First-principles data

## Cu2CdGeSe3S (Cm)
HSE06 results
calculated direct band gap: 1.05 eV
calculated band gap with SOC: 1.01 eV

## α-GaO(OH) (Pnma)
the study of doping limits (r2SCAN, against HSE06's band edges) results
Fermi-level limit for hole doping, measured upward from the top of the valence band: 1.61 eV
n-type doping limit below the CBM: 1.22 eV